Simulation summary

[DFT (r2SCAN)] AlGa2Ca2 [C2/m]: states at the Fermi level per eV per atom of its element (Ca 3d) = 0.32, states at the Fermi level per eV per atom of its element (Ga 4s) = 0.026, states at the Fermi level per eV per atom of its element (Ga 4p) = 0.51, states at the Fermi level per eV per atom of its element (Al 3p) = 0.18
[DFT (r2SCAN)] LaZr2Rh2 [I4/mmm]: states at the Fermi level per eV per atom of its element (La 5d) = 0.83, states at the Fermi level per eV per atom of its element (La 4f) = 0.063, states at the Fermi level per eV per atom of its element (Zr 4d) = 0.77, states at the Fermi level per eV per atom of its element (Rh 4d) = 0.18
[DFT (r2SCAN)] Ga3AuCu12 [P4/mmm]: states at the Fermi level per eV per atom of its element (Cu 3d) = 0.097, states at the Fermi level per eV per atom of its element (Au 5d) = 0.082, states at the Fermi level per eV per atom of its element (Ga 4s) = 0.082, states at the Fermi level per eV per atom of its element (Ga 4p) = 0.45
[DFT (r2SCAN)] Ba2Pt3CuZn4 [P-4m2]: states at the Fermi level per eV per atom of its element (Ba 5d) = 0.45, states at the Fermi level per eV per atom of its element (Pt 5d) = 0.21, states at the Fermi level per eV per atom of its element (Cu 3d) = 0.061, states at the Fermi level per eV per atom of its element (Zn 3d) = 0.007
[DFT (r2SCAN)] ScAu8 [I4/mmm]: states at the Fermi level per eV per atom of its element (Sc 3d) = 0.80, states at the Fermi level per eV per atom of its element (Au 5d) = 0.11
[r2SCAN+rVV10] SnU2Tl2Se6 [C2/m]: states at the Fermi level per eV per atom of its element (Se 4p) = 0.040
[DFT (r2SCAN)] VTiP2 [P-3m1]: states at the Fermi level per eV per atom of its element (Ti 3d) = 0.99, states at the Fermi level per eV per atom of its element (V 3d) = 0.88, states at the Fermi level per eV per atom of its element (P 3p) = 0.096
[r2SCAN+rVV10] 3R-Ta2CS2 [R-3m]: states at the Fermi level per eV per atom of its element (Ta 5d) = 0.37, states at the Fermi level per eV per atom of its element (C 2p) = 0.12, states at the Fermi level per eV per atom of its element (S 3p) = 0.23
[DFT (r2SCAN)] BaAg4Ge [Cmcm]: states at the Fermi level per eV per atom of its element (Ba 5d) = 0.36, states at the Fermi level per eV per atom of its element (Ag 4d) = 0.040, states at the Fermi level per eV per atom of its element (Ge 4s) = 0.030, states at the Fermi level per eV per atom of its element (Ge 4p) = 0.56
[DFT (r2SCAN)] CrPt9In2 [P4/mmm]: states at the Fermi level per eV per atom of its element (Cr 3d) = 2.60, states at the Fermi level per eV per atom of its element (Pt 5d) = 0.95, states at the Fermi level per eV per atom of its element (In 5s) = 0.088, states at the Fermi level per eV per atom of its element (In 5p) = 0.095
[DFT (r2SCAN)] Y2Cu3Ga5 [P-4m2]: states at the Fermi level per eV per atom of its element (Y 4d) = 0.58, states at the Fermi level per eV per atom of its element (Cu 3d) = 0.11, states at the Fermi level per eV per atom of its element (Ga 4s) = 0.032, states at the Fermi level per eV per atom of its element (Ga 4p) = 0.25
[DFT (r2SCAN)] ordered MgIn0.5Al0.5 [P4/mmm]: states at the Fermi level per eV per atom of its element (In 5s) = 0.082, states at the Fermi level per eV per atom of its element (In 5p) = 0.44, states at the Fermi level per eV per atom of its element (Al 3p) = 0.42
[DFT (r2SCAN)] InMgCa [P63/mmc]: states at the Fermi level per eV per atom of its element (Ca 3d) = 0.40, states at the Fermi level per eV per atom of its element (In 5s) = 0.015, states at the Fermi level per eV per atom of its element (In 5p) = 0.66
[DFT (r2SCAN)] InY6Se3S2 [C2/m]: states at the Fermi level per eV per atom of its element (Y 4d) = 0.69, states at the Fermi level per eV per atom of its element (In 5s) = 0.006, states at the Fermi level per eV per atom of its element (In 5p) = 0.39, states at the Fermi level per eV per atom of its element (Se 4p) = 0.088, states at the Fermi level per eV per atom of its element (S 3p) = 0.059
[DFT (r2SCAN)] ScZn3 [Cmcm]: states at the Fermi level per eV per atom of its element (Sc 3d) = 0.99, states at the Fermi level per eV per atom of its element (Zn 3d) = 0.010
[DFT (r2SCAN)] Au6CaSi2 [P4/mmm]: states at the Fermi level per eV per atom of its element (Ca 3d) = 0.24, states at the Fermi level per eV per atom of its element (Au 5d) = 0.085, states at the Fermi level per eV per atom of its element (Si 3p) = 0.32
[DFT (r2SCAN)] Au2Hf [I4/mmm]: states at the Fermi level per eV per atom of its element (Hf 5d) = 0.77, states at the Fermi level per eV per atom of its element (Au 5d) = 0.076
[DFT (r2SCAN)] Nb3W4Cr [P4/mmm]: states at the Fermi level per eV per atom of its element (Nb 4d) = 0.35, states at the Fermi level per eV per atom of its element (W 5d) = 0.39, states at the Fermi level per eV per atom of its element (Cr 3d) = 0.40
[r2SCAN+U] AuNiCuO4 [Imma]: states at the Fermi level per eV per atom of its element (Cu 3d) = 0.43, states at the Fermi level per eV per atom of its element (Ni 3d) = 0.21, states at the Fermi level per eV per atom of its element (Au 5d) = 0.45, states at the Fermi level per eV per atom of its element (O 2p) = 0.33
[r2SCAN+rVV10] LaBa2GeSe5 [Cmc21]: states at the Fermi level per eV per atom of its element (Ba 5d) = 0.007, states at the Fermi level per eV per atom of its element (La 5d) = 0.014, states at the Fermi level per eV per atom of its element (La 4f) = 0.002, states at the Fermi level per eV per atom of its element (Ge 4s) = 0.10, states at the Fermi level per eV per atom of its element (Ge 4p) = 0.061, states at the Fermi level per eV per atom of its element (Se 4p) = 0.036
[r2SCAN+rVV10] AlSr [R-3m]: states at the Fermi level per eV per atom of its element (Sr 4d) = 0.43, states at the Fermi level per eV per atom of its element (Al 3p) = 0.24
[DFT (r2SCAN)] Ba2Pt6AlSi [R-3m]: states at the Fermi level per eV per atom of its element (Ba 5d) = 0.40, states at the Fermi level per eV per atom of its element (Pt 5d) = 0.46, states at the Fermi level per eV per atom of its element (Al 3p) = 0.37, states at the Fermi level per eV per atom of its element (Si 3p) = 0.87
[DFT (r2SCAN)] AuMn2Hf3 [P4/mmm]: states at the Fermi level per eV per atom of its element (Hf 5d) = 0.82, states at the Fermi level per eV per atom of its element (Mn 3d) = 1.20, states at the Fermi level per eV per atom of its element (Au 5d) = 0.11
[DFT (r2SCAN)] CoNb4Ge [P4/mcc]: states at the Fermi level per eV per atom of its element (Nb 4d) = 0.90, states at the Fermi level per eV per atom of its element (Co 3d) = 0.64, states at the Fermi level per eV per atom of its element (Ge 4s) = 0.019, states at the Fermi level per eV per atom of its element (Ge 4p) = 0.12
[DFT (r2SCAN)] Zn5AuZr4 [C2/m]: states at the Fermi level per eV per atom of its element (Zr 4d) = 1.05, states at the Fermi level per eV per atom of its element (Au 5d) = 0.10, states at the Fermi level per eV per atom of its element (Zn 3d) = 0.018
[DFT (r2SCAN)] Ru5MoZr2B2 [P4/mbm]: states at the Fermi level per eV per atom of its element (Zr 4d) = 0.33, states at the Fermi level per eV per atom of its element (Mo 4d) = 0.71, states at the Fermi level per eV per atom of its element (Ru 4d) = 0.22, states at the Fermi level per eV per atom of its element (B 2p) = 0.056
[DFT (r2SCAN)] SnGaRhRu [F-43m]: states at the Fermi level per eV per atom of its element (Ru 4d) = 0.65, states at the Fermi level per eV per atom of its element (Rh 4d) = 0.42, states at the Fermi level per eV per atom of its element (Ga 4s) = 0.082, states at the Fermi level per eV per atom of its element (Ga 4p) = 0.087, states at the Fermi level per eV per atom of its element (Sn 5s) = 0.066, states at the Fermi level per eV per atom of its element (Sn 5p) = 0.095
[DFT (r2SCAN)] GaCu2Pt5Y2 [P4/mbm]: states at the Fermi level per eV per atom of its element (Y 4d) = 0.28, states at the Fermi level per eV per atom of its element (Pt 5d) = 0.15, states at the Fermi level per eV per atom of its element (Cu 3d) = 0.084, states at the Fermi level per eV per atom of its element (Ga 4s) = 0.048, states at the Fermi level per eV per atom of its element (Ga 4p) = 0.28
[r2SCAN+rVV10] CoAgTe2 [R-3m]: states at the Fermi level per eV per atom of its element (Ag 4d) = 0.016, states at the Fermi level per eV per atom of its element (Co 3d) = 0.57, states at the Fermi level per eV per atom of its element (Te 5s) = 0.037, states at the Fermi level per eV per atom of its element (Te 5p) = 0.30
[r2SCAN+rVV10] Ti2Y2O5Te2 [I4/mmm]: states at the Fermi level per eV per atom of its element (Y 4d) = 0.11, states at the Fermi level per eV per atom of its element (Ti 3d) = 0.36, states at the Fermi level per eV per atom of its element (O 2p) = 0.012, states at the Fermi level per eV per atom of its element (Te 5s) = 0.002, states at the Fermi level per eV per atom of its element (Te 5p) = 0.42
[DFT (r2SCAN)] GaNi2ScCa [Imm2]: states at the Fermi level per eV per atom of its element (Ca 3d) = 0.35, states at the Fermi level per eV per atom of its element (Sc 3d) = 0.84, states at the Fermi level per eV per atom of its element (Ni 3d) = 0.58, states at the Fermi level per eV per atom of its element (Ga 4s) = 0.028, states at the Fermi level per eV per atom of its element (Ga 4p) = 0.93
[DFT (r2SCAN)] Sc9In2Ga [P4/mmm]: states at the Fermi level per eV per atom of its element (Sc 3d) = 0.68, states at the Fermi level per eV per atom of its element (In 5s) = 0.003, states at the Fermi level per eV per atom of its element (In 5p) = 0.15, states at the Fermi level per eV per atom of its element (Ga 4s) = 0.003, states at the Fermi level per eV per atom of its element (Ga 4p) = 0.16